Computed values

HSE06 on r²SCAN geometries gives an ordered alloy with C substituting for 1 of 8 Si atoms in silicon (space group No. 227) (electrically neutral P-43m cell of Si7C, tensile test along [111], fully relaxed apart from the imposed strain) (remark: not checked against measurements; earlier instabilities weren't tested) a tensile σ_ideal (estimated at r2SCAN ε_peak) of 20.4 GPa.